SnSiO3 in Pm-3m / MACE-MPA-0 (machine-learned potential) / ΔEf -1.82 eV atom⁻¹